DFT results

Crystal; Space group; Case; Theory; Remark; Result
α-cristobalite SiO2(101) with 4.9 Q³ silanols/nm²; -; "surface O atom (bonded to Si, and to Ru of the adsorbate; accepting an H bond from O; 0.4 Å below the adsorbate-free surface's top heavy atom) beside the adsorbed product of the step O-Ru(C5H5)* + N2H4 → O-Ru(NHNH2)* + CpH (earlier: RuCp2 binds at O-H and loses Cp as CpH), at a coverage of 0.61/nm²"; r2SCAN on r2SCAN+rVV10 geometries; the product may have lower forms; "Q_Bader of O (ground state) -1.44 e; QTAIM charge of O in the presence of the core hole, including the hole's charge -0.85 e"
monoclinic hafnium(IV) oxide; P21/c; oxygen interstitial complexed with an oxygen interstitial, defect charge of +2; r2SCAN; -; "q_Bader(O) for one atom 2.7 Å from the defect center -0.69 e; 2-atom average QTAIM charge for the lower-valued of 2 kinds of O site 2.9 Å from the defect centre -1.33 e; net Bader charge of one oxygen atom located 2.9 Å from the center of the defect, for the higher-valued of 2 kinds of site there -0.71 e; q_Bader(O) for one atom 3.0 Å from the defect center -1.27 e; q_Bader(Hf) for one atom 3.6 Å from the defect center 2.67 e; q_Bader(O) for one atom 3.8 Å from the defect center -1.34 e"